Calculated properties

Calculations on Li solute in NiAl in Pm-3m (rich conditions defined by equilibrium with the elemental solids or by vacancy formation energies falling to zero, other intermetallic or compound phases disregarded) with RPBE on r2SCAN geometries (remark: the same calculation in r2SCAN missed its lab check; this route is in doubt) yield an equilibrium activation energy for diffusion by the Ni vacancy mechanism, relative to its most stable site (Ni-rich limit) of 4.70 eV, a Ni-rich equilibrium activation enthalpy of diffusion via V_Al, with its most stable site as the zero of energy of 2.61 eV, an Al-rich equilibrium activation enthalpy of diffusion via V_Ni, with its most stable site as the zero of energy of 2.41 eV and an equilibrium activation energy for diffusion by the Al vacancy mechanism, relative to its most stable site (Al-rich limit) of 4.48 eV. Calculations on Fe solute in NiSi in Pnma (rich conditions defined by equilibrium with the elemental solids or by vacancy formation energies falling to zero, other intermetallic or compound phases disregarded) with r²SCAN (remark: this method missed its lab check; this route is in doubt) yield an equilibrium activation energy for diffusion by the Ni vacancy mechanism, relative to its most stable site (Ni-rich limit) of 4.50 eV and a Si-rich equilibrium activation enthalpy of diffusion via V_Ni, with its most stable site as the zero of energy of 3.55 eV.